Task: estimate the HSE06 on r2SCAN geometries result for an O atom (bonded to 2 In and 1 Ga; 3.02 Å from the defect) at interstitial H (charge -1; as H on metal; nearest metals In at 1.9 Å, In at 2.0 Å, Zn at 2.8 Å, In at 2.9 Å and Ga at 3.2 Å) in amorphous In-Ga-Zn-O (In:Ga:Zn = 1:4:1) (remark: such values missed their lab check; a learned potential made the glass; usually not the lowest form at this charge; the sign means little, as η is near 1).
Answer: ¹⁷O quadrupole coupling constant (C_Q) 5.55 MHz

Q: What does HSE06 on r2SCAN geometries give for an O atom (bonded to 2 Ga; 1.70 Å from the defect) at interstitial H (charge -1; as a hydroxyl; nearest metals Ga at 2.3 Å, Zn at 2.6 Å, Ga at 2.7 Å, Zn at 2.9 Å and Zn at 3.3 Å) in amorphous In-Ga-Zn-O (In:Ga:Zn = 1:3:2) (remark: such values missed their lab check; a learned potential made the glass; metals trap two of the electrons, and in HSE06 such forms are almost never as stable as charge +1)?
A: The ¹⁷O quadrupole coupling constant (C_Q) is 4.38 MHz.

Task: estimate the r2SCAN result for an O atom (bonded to 1 Ga and 2 Zn at 1.84 to 1.93 Å) in amorphous InGaZnO4 of low density (5.24 g/cm³) (defect-free, quenched sample 2) (remark: such values missed their lab check; a learned potential made the glass).
Answer: ¹⁷O quadrupole coupling constant (C_Q) 4.11 MHz and EFG asymmetry parameter η 0.26

Task: estimate the r2SCAN result for an O atom (neighbours Zn at 1.88 Å (which has 4 O), Zn at 1.90 Å (4 O), In at 2.13 Å (5 O); 3.12 Å from the defect) at an O vacancy holding one H (charge -1; as H on metal; the missing O was bonded to 1 In, 1 Ga and 2 Zn; nearest metals Zn at 2.1 Å, In at 2.3 Å, Zn at 2.3 Å, Ga at 2.5 Å and Ga at 3.4 Å) in amorphous In-Ga-Zn-O (In:Ga:Zn = 1:1:2) (remark: such values missed their lab check; a learned potential made the glass; metals trap two of the electrons, and in HSE06 such forms are almost never as stable as charge +1; includes a lasting rearrangement of the glass).
Answer: ¹⁷O quadrupole coupling constant (C_Q) 3.32 MHz and EFG asymmetry parameter η 0.74

Q: What does LAK on r2SCAN geometries give for an O atom (bonded to 2 In and 1 Ga; to 3 In and 1 Ga without the defect; 2.14 Å from the defect) at interstitial H (charge +1; as a hydroxyl; nearest metals In at 2.6 Å, In at 2.7 Å, In at 2.7 Å, In at 3.0 Å and Ga at 3.0 Å) in amorphous InGaO_x (In/Ga = 1/1) (remark: such values missed their lab check; a learned potential made the glass; includes a lasting rearrangement of the glass)?
A: The ¹⁷O quadrupole coupling constant (C_Q) is -1.64 MHz.

Task: estimate the LAK on r2SCAN geometries result for an O atom (bonded to 4 In; 3.93 Å from the defect) at interstitial H (charge +1; as a hydroxyl; nearest metals In at 2.4 Å, In at 2.5 Å, Ga at 2.6 Å, In at 2.8 Å and In at 3.0 Å) in amorphous In-Ga-Zn-O (In:Ga:Zn = 2:1:1) (remark: such values missed their lab check; a learned potential made the glass; the sign means little, as η is near 1).
Answer: ¹⁷O quadrupole coupling constant (C_Q) -1.73 MHz

Task: estimate the LAK on r2SCAN geometries result for an O atom (bonded to 3 Ga; 3.15 Å from the defect) at an O vacancy (charge 0; the missing O was bonded to 3 Ga; nearest metals Ga at 1.7 Å, Ga at 1.9 Å, Ga at 3.1 Å, Ga at 3.2 Å and Ga at 3.7 Å) in am-Ga2O3 (remark: such values missed their lab check; a learned potential made the glass; includes a lasting rearrangement of the glass).
Answer: ¹⁷O quadrupole coupling constant (C_Q) 6.10 MHz

Task: estimate the r2SCAN result for an O atom (bonded to 2 In and 2 Zn; 2.66 Å from the defect) at an O vacancy (charge 0; the missing O was bonded to 1 In and 3 Zn; nearest metals In at 1.2 Å, Zn at 2.0 Å, Zn at 2.4 Å, Zn at 2.8 Å and Zn at 3.3 Å) in amorphous In-Ga-Zn-O (In:Ga:Zn = 3:1:1) (remark: such values missed their lab check; a learned potential made the glass).
Answer: ¹⁷O quadrupole coupling constant (C_Q) 3.95 MHz and EFG asymmetry parameter η 0.81

Task: estimate the HSE06 on r2SCAN geometries result for an O atom (bonded to 3 In and 1 Ga; 2.90 Å from the defect) at interstitial H (charge -1; as H on metal; nearest metals In at 1.9 Å, In at 2.0 Å, Zn at 2.5 Å, Ga at 2.7 Å and Zn at 3.1 Å) in amorphous In-Ga-Zn-O (In:Ga:Zn = 2:2:1) (remark: such values missed their lab check; a learned potential made the glass; usually not the lowest form at this charge; includes a lasting rearrangement of the glass).
Answer: ¹⁷O quadrupole coupling constant (C_Q) 1.68 MHz

Q: What does LAK on r2SCAN geometries give for an O atom (bonded to 4 In; 3.08 Å from the defect) at interstitial H (charge -1; as H on metal; nearest metals Zn at 1.8 Å, In at 1.9 Å, Zn at 2.5 Å, In at 2.7 Å and Ga at 3.3 Å) in amorphous In-Ga-Zn oxide (In:Ga:Zn = 3:1:2) (remark: such values missed their lab check; a learned potential made the glass; usually not the lowest form at this charge; includes a lasting rearrangement of the glass; the sign means little, as η is near 1)?
A: The ¹⁷O quadrupole coupling constant (C_Q) is 2.40 MHz.

Task: estimate the r2SCAN result for an O atom (bonded to 1 In, 1 Ga and 1 Zn; 3.26 Å from the defect) at an O vacancy holding one H (charge +1; as H on metal; the missing O was bonded to 2 In, 1 Ga and 1 Zn; nearest metals Zn at 1.9 Å, In at 2.2 Å, Ga at 2.4 Å, In at 2.6 Å and Zn at 3.1 Å) in amorphous In-Ga-Zn-O (In:Ga:Zn = 2:1:2) (remark: such values missed their lab check; a learned potential made the glass).
Answer: ¹⁷O quadrupole coupling constant (C_Q) 3.33 MHz and EFG asymmetry parameter η 0.79

Task: estimate the r2SCAN result for an O atom (bonded to 1 Ga and 3 Zn; 3.90 Å from the defect) at an O vacancy holding one H (charge +1; as H on metal; the missing O was bonded to 4 Zn; nearest metals Zn at 2.0 Å, Zn at 2.0 Å, Zn at 2.0 Å, Zn at 3.0 Å and Zn at 3.4 Å) in amorphous In-Ga-Zn-O (In:Ga:Zn = 1:1:4) (remark: such values missed their lab check; a learned potential made the glass).
Answer: ¹⁷O quadrupole coupling constant (C_Q) -2.64 MHz and EFG asymmetry parameter η 0.74

Q: What does LAK on r2SCAN geometries give for an O atom (neighbours In at 2.07 Å (which has 6 O), In at 2.09 Å (5 O), In at 2.11 Å (5 O); 2.71 Å from the defect) at interstitial H (charge -1; as H on metal; nearest metals In at 2.0 Å, In at 2.0 Å, In at 2.6 Å, In at 2.8 Å and In at 3.4 Å) in am-In2O3 (remark: such values missed their lab check; a learned potential made the glass; usually not the lowest form at this charge)?
A: The ¹⁷O quadrupole coupling constant (C_Q) is 4.19 MHz and the EFG asymmetry parameter η is 0.81.

Task: estimate the HSE06 on r2SCAN geometries result for an O atom (bonded to 2 In and 1 Ga; to 2 In, 1 Ga and 1 Zn without the defect; 2.45 Å from the defect) at an O vacancy (charge +2; the missing O was bonded to 3 In and 1 Ga; nearest metals In at 2.2 Å, In at 2.3 Å, In at 2.4 Å, Ga at 2.4 Å and In at 3.1 Å) in amorphous In-Ga-Zn-O (In:Ga:Zn = 4:1:1) (remark: such values missed their lab check; a learned potential made the glass).
Answer: ¹⁷O quadrupole coupling constant (C_Q) 5.01 MHz

Task: estimate the HSE06 on r2SCAN geometries result for an O atom (bonded to 3 Ga; 3.82 Å from the defect) at interstitial H (charge -1; as H on metal; nearest metals Zn at 1.7 Å, Ga at 1.9 Å, Zn at 2.6 Å, Ga at 2.9 Å and In at 3.0 Å) in amorphous In-Ga-Zn-O (In:Ga:Zn = 1:2:1) (remark: such values missed their lab check; a learned potential made the glass; usually not the lowest form at this charge; includes a lasting rearrangement of the glass).
Answer: ¹⁷O quadrupole coupling constant (C_Q) 5.81 MHz

Task: estimate the HSE06 on r2SCAN geometries result for an O atom (bonded to 1 Ga and 2 Zn at 1.82 to 1.98 Å) in amorphous GaZnO_x (Ga/Zn = 1/2) (quenched, defect-free, sample ID 2) (remark: such values missed their lab check; a learned potential made the glass).
Answer: ¹⁷O quadrupole coupling constant (C_Q) 4.81 MHz